Calculated properties

WC predicts that Cu2SiO4 (I-42d) (-0.8% biaxial strain in the (001) plane) has a near-Fermi-level density of states (DOS, window half-width ≈ 0.4 eV) of 0.811 states/eV per atom, a spin polarization around the Fermi energy of -24.26 % and a maximum spin magnetic moment on a single atom of 0.365 μB.

DFT (PBEsol) predicts that CaMgFe4O6 (C2/m) has a near-Fermi-level density of states (DOS, window half-width ≈ 0.4 eV) of 0.525 states/eV per atom, a spin polarization around the Fermi energy of -93.05 %, a highest zone-center phonon frequency of the computed cell of 522.0 1/cm and a maximum spin magnetic moment on a single atom of 3.511 μB.

r²SCAN+D3(BJ)-ATM+SOC predicts that MgScCu2Ag2 (Imm2) has a near-Fermi-level density of states (DOS, window half-width ≈ 0.4 eV) of 0.491 states/eV per atom and a mixing enthalpy with respect to F-43m MgScCu4 and F-43m MgScAg4 of 44.22 meV/atom.

HSEsol+SOC predicts that MoSe8TiW2 (Pmm2) has a near-Fermi-level density of states (DOS, window half-width ≈ 0.4 eV) of 0.199 states/eV per atom.

hybrid DFT (HSE06) gives AlHf2Rh6Sc3 (Immm) a near-Fermi-level density of states (DOS, window half-width ≈ 0.4 eV) of 0.431 states/eV per atom.

v2-sregTM predicts that AlAuZr (P-6m2) (remark: doubtful: the cell's symmetry or starting geometry may have kept it from a lower structure) has a near-Fermi-level density of states (DOS, window half-width ≈ 0.4 eV) of 0.600 states/eV per atom.

DFT (LDA) predicts that Si3C (P3m1) (at 12 GPa) has a near-Fermi-level density of states (DOS, window half-width ≈ 0.4 eV) of 0.315 states/eV per atom.

rev-vdW-DF2 predicts that GaMg2Pt2 (C2/m) has a near-Fermi-level density of states (DOS, window half-width ≈ 0.4 eV) of 0.321 states/eV per atom.

PBEsol+SOC predicts that CoNiPt2 (P-1) has a near-Fermi-level density of states (DOS, window half-width ≈ 0.4 eV) of 1.287 states/eV per atom, a maximum spin magnetic moment on a single atom of 1.850 μB and a maximum magnitude of the site-projected orbital moment of 0.063 μB.

DFT (LDA) gives Ti2MoNi (Cmmm) a near-Fermi-level density of states (DOS, window half-width ≈ 0.4 eV) of 0.899 states/eV per atom.

OFR2 gives δ-Al3Ni2 a near-Fermi-level density of states (DOS, window half-width ≈ 0.4 eV) of 0.276 states/eV per atom.

hybrid DFT (HSE06) gives Ba6GaInO10 (I-42m) (+3% biaxial (001) strain at constant perpendicular cell length) a near-Fermi-level density of states (DOS, window half-width ≈ 0.4 eV) of 0.816 states/eV per atom, a strain energy of 13.61 meV/atom and an average in-plane stress (σxx + σyy)/2 (tensile > 0) of 3.748 GPa.